Simulation summary

r²SCAN predicts that NiPd₂Sn₈ (space group P1̄) has an electric field gradient V_zz at Ni of 0.53 ×10²¹ V/m², a (V_xx − V_yy)/V_zz at the Ni site of 0.99, a Ni quadrupolar coupling constant C_Q (absolute value) of 2.08 MHz, a highest-frequency Ni NQR line of 1.20 MHz, an electric field gradient V_zz at Pd of -2.95 ×10²¹ V/m² and a (V_xx − V_yy)/V_zz at the Pd site of 0.97.

r²SCAN predicts that Ti4PSe5 (space group C2/m) has an electric field gradient V_zz at P of -0.68 ×10²¹ V/m² and a (V_xx − V_yy)/V_zz at the P site of 0.19.

r²SCAN gives LaRhO₃ (space group Cmcm) an electric field gradient V_zz at La of -2.93 ×10²¹ V/m², a (V_xx − V_yy)/V_zz at the La site of 0.94, a La quadrupolar coupling constant C_Q (absolute value) of 14.6 MHz, a highest-frequency La NQR line of 2.83 MHz, an electric field gradient V_zz at Rh of -10.2 ×10²¹ V/m² and a (V_xx − V_yy)/V_zz at the Rh site of 0.60.

r²SCAN gives Ba₂BiV₃O₁₁ (space group P2₁/c) an electric field gradient V_zz at Bi of -20.4 ×10²¹ V/m², a (V_xx − V_yy)/V_zz at the Bi site of 0.25, a Bi quadrupolar coupling constant C_Q (absolute value) of 208 MHz and a highest-frequency Bi NQR line of 34.5 MHz.

r²SCAN predicts that BaPF (space group Cmcm) has an electric field gradient V_zz at F of 0.89 ×10²¹ V/m² and a (V_xx − V_yy)/V_zz at the F site of 0.20.

r2SCAN+rVV10 gives BiO(NO3) (space group Pcca) an electric field gradient V_zz at Bi of 13.6 ×10²¹ V/m², a (V_xx − V_yy)/V_zz at the Bi site of 0.20, a Bi quadrupolar coupling constant C_Q (absolute value) of 139 MHz, a highest-frequency Bi NQR line of 23.1 MHz, an electric field gradient V_zz at N of 1.28 ×10²¹ V/m² and a (V_xx − V_yy)/V_zz at the N site of 0.52.

r²SCAN predicts that GaF₃ (space group Pm3̄m) has an electric field gradient V_zz at Ga of 0.00 ×10²¹ V/m², an electric field gradient V_zz at F of 16.8 ×10²¹ V/m² and a (V_xx − V_yy)/V_zz at the F site of 0.00.

r2SCAN+rVV10 gives C₃H₇N₉O (space group P2₁/c) an electric field gradient V_zz at O of 13.8 ×10²¹ V/m², a (V_xx − V_yy)/V_zz at the O site of 0.40, an O quadrupolar coupling constant C_Q (absolute value) of 8.55 MHz and a highest-frequency O NQR line of 2.49 MHz.

r²SCAN predicts that Cu₂Al₃ (space group R3̄m) has an electric field gradient V_zz at Cu of -0.93 ×10²¹ V/m², a (V_xx − V_yy)/V_zz at the Cu site of 0.00, a Cu quadrupolar coupling constant C_Q (absolute value) of 4.94 MHz and a highest-frequency Cu NQR line of 2.47 MHz.

r²SCAN gives Ti4VMn5 (space group P4/mmm) an electric field gradient V_zz at V of -0.13 ×10²¹ V/m², a (V_xx − V_yy)/V_zz at the V site of 0.00, a V quadrupolar coupling constant C_Q (absolute value) of 0.160 MHz and a highest-frequency V NQR line of 0.034 MHz.

r²SCAN gives CaTiSb(PO₄)₃ (space group R3c) an electric field gradient V_zz at P of -3.02 ×10²¹ V/m² and a (V_xx − V_yy)/V_zz at the P site of 0.74.

r2SCAN+rVV10 predicts that Fr₂KAs (space group P6₃/mmc) has an electric field gradient V_zz at Fr of -9.14 ×10²¹ V/m², a (V_xx − V_yy)/V_zz at the Fr site of 0.00, an electric field gradient V_zz at K of 4.24 ×10²¹ V/m², a (V_xx − V_yy)/V_zz at the K site of 0.00, a K quadrupolar coupling constant C_Q (absolute value) of 6.18 MHz and a highest-frequency K NQR line of 3.09 MHz.

r²SCAN gives ScPdSn (space group P6̄2m) an electric field gradient V_zz at Sc of -1.13 ×10²¹ V/m², a (V_xx − V_yy)/V_zz at the Sc site of 0.25, a Sc quadrupolar coupling constant C_Q (absolute value) of 6.01 MHz, a highest-frequency Sc NQR line of 1.28 MHz, an electric field gradient V_zz at Sn of -10.3 ×10²¹ V/m² and a (V_xx − V_yy)/V_zz at the Sn site of 0.89.

r²SCAN predicts that SrBiO2I (space group Cmcm) has an electric field gradient V_zz at I of 4.31 ×10²¹ V/m², a (V_xx − V_yy)/V_zz at the I site of 0.06, an I quadrupolar coupling constant C_Q (absolute value) of 71.6 MHz and a highest-frequency I NQR line of 21.5 MHz.

r2SCAN+rVV10 predicts that C₉H₄CoN₂O₄ (space group P2₁/c) has an electric field gradient V_zz at Co of -10.0 ×10²¹ V/m², a (V_xx − V_yy)/V_zz at the Co site of 0.69, a Co quadrupolar coupling constant C_Q (absolute value) of 102 MHz and a highest-frequency Co NQR line of 20.7 MHz.

r2SCAN+rVV10 predicts that Au₂SiTe₃ (space group Imm2) has an electric field gradient V_zz at Si of 2.27 ×10²¹ V/m² and a (V_xx − V_yy)/V_zz at the Si site of 0.63.

r²SCAN predicts that SrPdZn2In (space group Imm2) has an electric field gradient V_zz at Sr of 4.01 ×10²¹ V/m², a (V_xx − V_yy)/V_zz at the Sr site of 0.19, a Sr quadrupolar coupling constant C_Q (absolute value) of 29.6 MHz, a highest-frequency Sr NQR line of 4.92 MHz, an electric field gradient V_zz at Pd of -3.20 ×10²¹ V/m² and a (V_xx − V_yy)/V_zz at the Pd site of 0.90.

r²SCAN predicts that AgCrTaS₄ (space group Imma) has an electric field gradient V_zz at Ta of 10.7 ×10²¹ V/m², a (V_xx − V_yy)/V_zz at the Ta site of 0.19, a Ta quadrupolar coupling constant C_Q (absolute value) of 816 MHz and a highest-frequency Ta NQR line of 174 MHz.

r²SCAN gives La₂PtGa (space group P2₁/m) an electric field gradient V_zz at Ga of 3.30 ×10²¹ V/m², a (V_xx − V_yy)/V_zz at the Ga site of 0.71, a Ga quadrupolar coupling constant C_Q (absolute value) of 13.6 MHz and a highest-frequency Ga NQR line of 7.37 MHz.

r²SCAN predicts that Ca₄AgZn₃ (space group Pmm2) has an electric field gradient V_zz at Ag of 6.00 ×10²¹ V/m² and a (V_xx − V_yy)/V_zz at the Ag site of 0.98.

r2SCAN+rVV10 gives C₃₂H₂₂O₂ (space group P1̄) an electric field gradient V_zz at O of -17.8 ×10²¹ V/m², a (V_xx − V_yy)/V_zz at the O site of 0.36, an O quadrupolar coupling constant C_Q (absolute value) of 11.0 MHz and a highest-frequency O NQR line of 3.23 MHz.

r2SCAN+rVV10 gives BeCdSn₂As₄ (space group I4̄) an electric field gradient V_zz at As of -17.0 ×10²¹ V/m², a (V_xx − V_yy)/V_zz at the As site of 0.69, an As quadrupolar coupling constant C_Q (absolute value) of 128 MHz and a highest-frequency As NQR line of 68.9 MHz.

r²SCAN predicts that TaV₄Fe₅ (space group P4/mmm) has an electric field gradient V_zz at Ta of 2.24 ×10²¹ V/m², a (V_xx − V_yy)/V_zz at the Ta site of 0.00, a Ta quadrupolar coupling constant C_Q (absolute value) of 172 MHz and a highest-frequency Ta NQR line of 36.8 MHz.

r²SCAN gives Ag5PSe6 (space group C2/m) an electric field gradient V_zz at P of 0.40 ×10²¹ V/m² and a (V_xx − V_yy)/V_zz at the P site of 0.09.